| Crystal | System | Method | Remark | In 3d BE shift vs. mean In BE of the defect-free film [eV] |
|---|---|---|---|---|
| InGaZnO4 in the amorphous state | In atom (with a share of the trapped electrons; neighbours O at 2.10, 2.18 and 2.20 Å; nearest metal Zn at 2.66 Å; 2.08 Å from the defect) at an O vacancy (charge 0; the missing O was bonded to 2 Ga and 1 Zn; nearest metals In at 2.1 Å, Zn at 2.1 Å, Ga at 2.2 Å, Ga at 2.9 Å and In at 3.2 Å) | r2SCAN ΔSCF | not checked against measurements; a learned potential made the glass | -0.70 |